Calculated properties

| Compound | Case | Functional | Remark | ¹⁷O quadrupolar coupling constant C_Q [MHz] |
|---|---|---|---|---|
| non-crystalline In-Ga oxide of metal composition In:Ga = 3:1 | O atom (bonded to 2 In and 1 Ga at 1.81 to 2.07 Å), defect-free, melt-quenched sample 3 | LAK on r2SCAN geometries | such values missed their lab check; a learned potential made the glass | 5.83 |
| amorphous InGaZnO4 | O atom (bonded to 1 In, 1 Ga and 2 Zn at 1.92 to 2.18 Å), defect-free, quenched sample 8 | HSE06 on r2SCAN geometries | such values missed their lab check; a learned potential made the glass | 3.34 |